compound & symmetry & theory & remark & result \\
\hline
Ba2PrSbO6 & R-3 & r2SCAN & 4f levels left out & calculated logarithmic volume derivative of the minimum direct bandgap -7.95 eV; B 132 GPa \\
Pu2AsS & R-3m & r2SCAN & - & NN Pu–S separation 2.88 angstrom; NN Pu–As separation 2.91 angstrom \\
NpSbBr6 & C2 & r2SCAN+rVV10 & - & conduction-band effective mass at 13° from [101] 32 mₑ \\
NaSrInBr4 & Imma & r2SCAN+rVV10 & - & NN Na–Br separation 2.89 angstrom; NN Sr–Br separation 3.01 angstrom; NN In–Br separation 3.11 angstrom \\
La2Ga & Pnma & r2SCAN & - & bare Drude plasma energy 2.12 eV; lowest principal unscreened plasma frequency 1.72 eV; position of the lowest plasmon resonance 11.91 eV; quasi-static Q_LSPR (−ε_1/ε_2) at 633 nm 0.14; absorptance averaged over the solar spectrum in the opaque limit 37 %; light transmittance τ_v of a 10 nm layer 17 % \\
Ra4PbO5 & I4 & r2SCAN & - & 6s-projected electron count per Pb site in the occupied bands 1.8; lead 6s band centre (filled states only, valence band top at zero) -6.55 eV; 6p-projected electron count per Pb site in the occupied bands 1.4; lead 6p band centre (filled states only, valence band top at zero) -2.11 eV; 2p-projected electron count per O site in the occupied bands 5.3; oxygen 2p band centre (filled states only, valence band top at zero) -1.27 eV \\
Sc4RuAu3 & P4/mmm & r2SCAN & - & NN Sc–Ru separation 2.79 angstrom; NN Sc–Au separation 2.91 angstrom \\
Cs3TlV2Cl9 & C2/m & r2SCAN+U+rVV10 & - & m_h* at 2° from [101] 27 mₑ \\